Simulation summary

compound & case & functional & remark & result \\
\hline
thermal ALD of Mo on Mo(110) from Mo(CH2CHCH2)Cp(CO)2, then H2 & doses: 10 Pa for 2 s then 100 Pa for 10 s, with 5 s purges & a mean-field microkinetic model on rev-vdW-DF2 (worse than guessing on published processes) & this model missed its lab check; the precursor already loosens a ligand as it lands; the model has no sink for the precursor's carbon, so any that stays limits growth; no growth of Mo, with solid C favoured; that may be false, as this functional puts deposition too far uphill & net areal density of Mo atoms added per cycle at 100 °C 0.00 atoms/nm²; net areal density of Mo atoms added per cycle at 300 °C 0.00 atoms/nm² \\
thermal ALD of MoSi2 on Si-terminated tetragonal MoSi2(112) from MoCl4, then SiHCl3, then H2 & doses: 10 Pa for 2 s then 100 Pa for 10 s then 100 Pa for 10 s, with 5 s purges & a mean-field microkinetic model on RPBE//rev-vdW-DF2 (worse than guessing on published processes) & this model missed its lab check; some by-products' volatility is assumed; etching; that may be false, as this functional puts deposition too far uphill; etching may be this functional's error & net areal density of Mo atoms added per cycle at 400 °C -0.21 atoms/nm²; net areal density of Si atoms added per cycle at 400 °C -0.43 atoms/nm² \\
thermal ABC-type ALD of Mo₃Si (A = MoOCl₄, B = SiH₄, C = H₂) on Si-terminated Mo₃Si(110) & doses: 10 Pa for 2 s then 100 Pa for 10 s then 100 Pa for 10 s, with 5 s purges & a mean-field microkinetic model on rev-vdW-DF2 (worse than guessing on published processes) & this model missed its lab check; some by-products' volatility is assumed; saturation is unsure, as dense layers rebuild the surface; no growth of Mo3Si, with solid SiO2 favoured; that may be false, as this functional puts deposition too far uphill; the amount may depend on the film's assumed reach & net areal density of Mo atoms added per cycle at 100 °C 0.00 atoms/nm²; net areal density of Si atoms added per cycle at 100 °C 0.00 atoms/nm²; net areal density of Mo atoms added per cycle at 200 °C 0.010 atoms/nm²; net areal density of Si atoms added per cycle at 200 °C 0.020 atoms/nm² \\